Computed values

formula  space group  case  method  result
zinc-blende GaP  F-43m  Si on P's site  DD-RSH-CAM  distance between Si and its nearest neighbor Ga in the 0 charge state 2.35 Å; off-centre displacement of the Si atom at charge 0 0.03 Å
gallium mononitride  -  point defect Si_N  HSE06  distance between Si and its nearest neighbor Ga in the 0 charge state 2.21 Å; off-centre displacement of the Si atom at charge 0 0.08 Å; distance between Si and its nearest neighbor Ga in the -1 charge state 2.17 Å; off-centre displacement of the Si atom at charge -1 0.05 Å